Formula, Symmetry, Case, Method, Result
rhombohedral nickel carbide, -, under biaxial strain of -1% in the (10-10) plane, DFT (PBEsol), atomic volume 9.4 A^3/atom
Rb4HgSb2, "R-3m, no. 166", -, DFT (PBEsol), reciprocal of the direction-averaged inverse hole effective mass 1.693 mₑ; shear modulus (VRH average) 5.35 GPa; modulus of elasticity (Hill average) 13.99 GPa; C11 20.84 GPa; C12 7.40 GPa